r2SCAN meta-GGA gives Zn$_5$Au$_2$Ag (space group #139) a formation energy of -0.11 eV/atom.

r2SCAN meta-GGA gives BiSF (space group #194) a formation energy of -1.36 eV/atom.

r2SCAN+rVV10 gives BiNaRb$_2$ (space group #194) an electron mass (in the ab plane) of 0.10 m_e and an electron mass (along c) of 0.15 m_e.

r2SCAN+rVV10 gives Cs2LaNdSe4 (space group P2/m) (remark: 4f levels left out) an energy above hull of 2 meV/atom and a density of 5.14 g/cm³.

HSE06 hybrid DFT gives BaAsN (space group #187) a calculated least direct gap of 0.81 eV, a calculated band gap with spin-orbit coupling of 0.33 eV and a calculated least direct gap with spin-orbit coupling of 0.72 eV.

r2SCAN meta-GGA gives Al$_4$Ga$_3$Sr (space group #123) a field gradient Vzz (Sr) of 1.28 ×10²¹ V/m², a field gradient's asymmetry (Sr) of 0.00, a quadrupole coupling size (Sr) of 9.46 MHz, a highest NQR line (Sr) of 1.58 MHz, a field gradient Vzz (Al) of -1.46 ×10²¹ V/m² and a field gradient's asymmetry (Al) of 0.36.

r2SCAN meta-GGA gives Ir$_4$Rh (space group #87) a nearest neighbours (Ir–Ir) of 2.70 Å and a nearest neighbours (Rh–Ir) of 2.71 Å.

r2SCAN meta-GGA predicts that Al$_2$NiZr$_6$ (space group #189) has a shear modulus of 56.1 GPa, a Young's modulus of 144 GPa, a Poisson ratio of 0.28, a density of 6.00 g/cm³, a hydrostatic bulk modulus of 109 GPa and a universal anisotropy index of 0.02.

r2SCAN meta-GGA gives Ga$_3$Au$_3$La (space group #59) a resistivity times mean free path along worst axis of 21.8 ×10⁻¹⁶ Ω m².

r2SCAN+rVV10 gives PdFeTe$_4$ (space group #10) a formation energy of -0.18 eV/atom.

r2SCAN meta-GGA predicts that ZnCu$_4$Y (space group #216) has a bulk modulus of 117 GPa.

r2SCAN+rVV10 predicts that Mg$_3$Rb$_2$I$_8$ (space group #12) has a calculated least direct gap of 3.84 eV and a calculated band gap with spin-orbit coupling of 3.52 eV.

r2SCAN meta-GGA predicts that BiAu$_4$Mg$_5$ (space group #123) has an elastic constant (C11) of 96.2 GPa, an elastic constant (C12) of 68.0 GPa, an elastic constant (C13) of 63.3 GPa, an elastic constant (C33) of 86.1 GPa, an elastic constant (C44) of 6.3 GPa and an elastic constant (C66) of 41.5 GPa.

r2SCAN meta-GGA predicts that AgCrZrS4 (space group Imma) has a shear modulus of 26.4 GPa, a Young's modulus of 71.2 GPa, a Poisson ratio of 0.35, a density of 4.37 g/cm³, a hydrostatic bulk modulus of 78.6 GPa and a universal anisotropy index of 0.61.

r2SCAN meta-GGA gives CoZr$_2$Hf (space group #62) a width of hyperbolic range of 0.00 eV and a mean interband ε2 from 800 to 2500 nm of 50.

r2SCAN+rVV10 predicts that CuNiSr$_2$Sb$_2$ (space group #187) has a mean Bader charge (Sr) of 1.41 e, a mean Bader charge (Ni) of -0.48 e, a mean Bader charge (Cu) of -0.30 e and a mean Bader charge (Sb) of -1.02 e.